When CsPo in P63/mmc, hexagonal is calculated with GGA-PBEsol, the volume is 52.7 Å³/atom. When a neutral Al vacancy (next to 3 As and 1 P) in InAlPAs in P1 (32-atom cell, from the pure elements) is calculated with r²SCAN, the defect formation energy is 4.63 eV. When an Al_{Zn} center (next to 8 Hf, 1 Pt and 5 Zn) in Hf5PtZn4 in P4/mmm, tetragonal (1 out of 16) is calculated with r²SCAN, the density of states within about 0.4 eV of the Fermi level is 0.544 states/eV per atom. When CaRhSi(101) surface in P4/nmm, tetragonal (14.0 Å thick layer) is calculated with HSE, the density of states within about 0.2 eV of the Fermi level is 0.421 states/eV per atom. When Nb4CoAg2 in Cmmm is calculated with r²SCAN, the calculated band gap is 0.00 eV. We ran DFT-LDA on the (110) surface of CdZnS2 in Pmc21 (6.8 Å film) and found that its ionization energy is 6.25 eV. When Sc3Pt2(10-10) surface in P-3m1, trigonal (11.8 Å thick layer) is calculated with DFT-LDA, the work function is 3.95 eV. We ran PET-OMAD-S (machine-learned potential) on a neutral Ga_{In} center (site 1 of 4) in In4GaBAs6 in P1, triclinic (36-atom supercell, referenced to the pure elements) and found that its defect formation energy is -0.39 eV. We ran r2SCAN+D3(BJ) on a neutral Se-on-Sn antisite (next to 1 S and 5 Se) in Sn2Ge2SSe7 in Pm (24-atom cell) and found that its mean outward shift of the defect site's first shell of neighbours is -0.013 Å and its largest shift of a host atom is 0.061 Å. When FeRhPdZn in F-43m, cubic is calculated with HISS, the net moment is 1.22 μB/atom. When a Zn_{Pd} center (10-fold site) in Hf2VPd2Ni2As4 in Pm, monoclinic (1 out of 6) is calculated with MACE-MPA-0 (machine-learned potential), the substitution energy is 0.88 eV. When Ga3AlSeTe5(010) surface in Cm, monoclinic (6.2 Å thick layer) is calculated with GAM (remark: doubtful: it includes the strain energy of another functional's geometry), the surface energy is 0.22 J/m2.